DFT results

Calculations on AlAsGa₂P₂ in C222₁, #20 with r²SCAN yield a wavenumber of the lowest-lying optical phonon at the Brillouin zone centre (negative if imaginary) of 93.37 cm⁻¹, a mean high-frequency relative permittivity of 9.135 and a n_avg (long-wavelength limit, mean over directions) of 3.022. With PET-OMat-S (machine-learned potential), we obtain for CdSe₄V₂ in C2/m, #12 a wavenumber of the lowest-lying optical phonon at the Brillouin zone centre (negative if imaginary) of 41.31 cm⁻¹. With GGA-PBEsol, we obtain for CoNi₆Si₇ in P4/mmm, #123 a wavenumber of the lowest-lying optical phonon at the Brillouin zone centre (negative if imaginary) of 45.83 cm⁻¹. Calculations on RuFe3Cd4 in P4/mmm with PET-OMat-S (machine-learned potential) yield a wavenumber of the lowest-lying optical phonon at the Brillouin zone centre (negative if imaginary) of 64.68 cm⁻¹. With SevenNet-l3i5 (machine-learned potential), we obtain for Ge₄Nb₃Ru₄ in Immm, #71 (remark: doubtful: it relaxed to a cell whose proportions differ from the given one's by over 8%) a wavenumber of the lowest-lying optical phonon at the Brillouin zone centre (negative if imaginary) of 43.75 cm⁻¹. Calculations on Ru3Pt2Ni in P3m1 with SevenNet-l3i5 (machine-learned potential) yield a wavenumber of the lowest-lying optical phonon at the Brillouin zone centre (negative if imaginary) of 45.78 cm⁻¹. Calculations on MgCdSeTe in R3m (+1% biaxial strain in the (10-10) plane) with GGA-PBEsol yield a wavenumber of the lowest-lying optical phonon at the Brillouin zone centre (negative if imaginary) of 38.53 cm⁻¹. Calculations on Br₅ClCs₂Zr in I4mm, #107 with GGA-PBEsol yield a wavenumber of the lowest-lying optical phonon at the Brillouin zone centre (negative if imaginary) of 25.89 cm⁻¹. Calculations on Ag₅Al₄ in P6₃/mcm, #193 with EAM (force field) yield a wavenumber of the lowest-lying optical phonon at the Brillouin zone centre (negative if imaginary) of -33.01 cm⁻¹. Calculations on Se₄TaV in P2/c, #13 with r²SCAN (remark: doubtful) yield a wavenumber of the lowest-lying optical phonon at the Brillouin zone centre (negative if imaginary) of -130.2 cm⁻¹. Calculations on C2As2F12N2Te4 in P21/c (at 2 GPa) with r2SCAN+D3(BJ) yield a wavenumber of the lowest-lying optical phonon at the Brillouin zone centre (negative if imaginary) of 22.39 cm⁻¹. Calculations on C₅FeS₅ in C2/c, #15 (at 4 GPa) with r2SCAN+rVV10 yield a wavenumber of the lowest-lying optical phonon at the Brillouin zone centre (negative if imaginary) of 30.51 cm⁻¹. With PET-OMat-S (machine-learned potential), we obtain for CuGa₂NaTe₄ in I4̄2m, #121 a wavenumber of the lowest-lying optical phonon at the Brillouin zone centre (negative if imaginary) of 33.26 cm⁻¹. With PET-OMAD-S (machine-learned potential), we obtain for STeTl in P2₁/c, #14 a wavenumber of the lowest-lying optical phonon at the Brillouin zone centre (negative if imaginary) of 16.71 cm⁻¹. Calculations on AlCu₂ScSe₄ in I4̄2m, #121 with SevenNet-0 (machine-learned potential) yield a wavenumber of the lowest-lying optical phonon at the Brillouin zone centre (negative if imaginary) of 42.12 cm⁻¹. With GGA-PBEsol, we obtain for AuCo₂Sn in P4/mmm, #123 (+2% biaxial strain in (100), no Poisson relaxation) a wavenumber of the lowest-lying optical phonon at the Brillouin zone centre (negative if imaginary) of 76.61 cm⁻¹. Calculations on CrC in Fm-3m (-1% biaxial strain in the (001) plane) with GGA-PBEsol yield a wavenumber of the lowest-lying optical phonon at the Brillouin zone centre (negative if imaginary) of 460.6 cm⁻¹. Calculations on As₃CuGe₂ in Imm2, #44 with PET-OMat-S (machine-learned potential) yield a wavenumber of the lowest-lying optical phonon at the Brillouin zone centre (negative if imaginary) of 61.43 cm⁻¹. With PBEsol+D3(BJ), we obtain for CS₂ in Pnma, #62 (at 2 GPa) a wavenumber of the lowest-lying optical phonon at the Brillouin zone centre (negative if imaginary) of 36.25 cm⁻¹. Calculations on Co₅Cu in Cmmm, #65 with MACE-MPA-0 (machine-learned potential) yield a wavenumber of the lowest-lying optical phonon at the Brillouin zone centre (negative if imaginary) of 145.5 cm⁻¹. Calculations on Mo₅NbTi₄ in P4/mmm, #123 with PET-OMat-S (machine-learned potential) yield a wavenumber of the lowest-lying optical phonon at the Brillouin zone centre (negative if imaginary) of 16.22 cm⁻¹. Calculations on Al₆CoMoW in P2, #3 with PET-OMat-S (machine-learned potential) yield a wavenumber of the lowest-lying optical phonon at the Brillouin zone centre (negative if imaginary) of -60.21 cm⁻¹. With PET-OMAD-S (machine-learned potential), we obtain for C₃Ge₇Si₂ in P3m1, #156 a wavenumber of the lowest-lying optical phonon at the Brillouin zone centre (negative if imaginary) of 37.28 cm⁻¹. With GGA-PBEsol, we obtain for Rb₂SbScSe₄ in P2/m, #10 a wavenumber of the lowest-lying optical phonon at the Brillouin zone centre (negative if imaginary) of 52.60 cm⁻¹, a mean high-frequency relative permittivity of 8.535 and a n_avg (long-wavelength limit, mean over directions) of 2.921. Calculations on Al₅Ru₂Ta in I4/mmm, #139 with GGA-PBEsol yield a wavenumber of the lowest-lying optical phonon at the Brillouin zone centre (negative if imaginary) of 117.5 cm⁻¹. With MACE-MPA-0 (machine-learned potential), we obtain for C₃FeS₆Ta₆ in C2/m, #12 a wavenumber of the lowest-lying optical phonon at the Brillouin zone centre (negative if imaginary) of 96.54 cm⁻¹. With PET-MAD-S 1.6 (machine-learned potential), we obtain for Hg₂Sb₂Zn in P3m1, #156 a wavenumber of the lowest-lying optical phonon at the Brillouin zone centre (negative if imaginary) of -27.01 cm⁻¹. With GGA-PBEsol, we obtain for MgPd₆Ta in P4/mmm, #123 a wavenumber of the lowest-lying optical phonon at the Brillouin zone centre (negative if imaginary) of 111.3 cm⁻¹. With PET-OMat-S (machine-learned potential), we obtain for Zr3HfCN3 in P4/mmm a wavenumber of the lowest-lying optical phonon at the Brillouin zone centre (negative if imaginary) of 165.9 cm⁻¹. Calculations on CrZn₁₂ in Im3̄, #204 with GGA-PBEsol (remark: not the ground state) yield a wavenumber of the lowest-lying optical phonon at the Brillouin zone centre (negative if imaginary) of 52.01 cm⁻¹. With r²SCAN, we obtain for Co₂CuSn in Fm3̄m, #225 a wavenumber of the lowest-lying optical phonon at the Brillouin zone centre (negative if imaginary) of 191.4 cm⁻¹. With N12, we obtain for As₂GaIn₃Sb₂ in Pmm2, #25 a wavenumber of the lowest-lying optical phonon at the Brillouin zone centre (negative if imaginary) of 34.85 cm⁻¹.